Simulation summary

| Formula | Case | Functional | Remark | Band centre of the minority-spin Ti d states in the conduction band above the VBM [eV] | Minority-spin Ti d conduction-band level bottom above the VBM [eV] | E_top of the minority-spin Ti d conduction-band level − E_VBM [eV] | Filling of the minority-spin CB level with Ti d character [%] | Ti-projected weight of the minority-spin Ti d level within the conduction band [%] |
|---|---|---|---|---|---|---|---|---|
| Ti-doped GaN (P63mc, 6.25% of Ga sites substituted, 2.7×10²¹ cm⁻³) | periodic neutral doping, host r2SCAN lattice, single mirror plane at the site, without spin-orbit coupling | LAK on r²SCAN geometries | not checked against measurements; another form is close in energy, and other methods may prefer it; dopant states pin the Fermi level, so the carrier count is an estimate | 5.14 | 4.33 | 6.89 | 0.0 | 60 |